DFT results

With DFT-PBEsol, we obtain for C1 N1 Ta1 V1 [#31] (1 + 1 superlattice) a mean interatomic distance between carbon and its 6 nearest neighbouring atoms of 2.157 Å.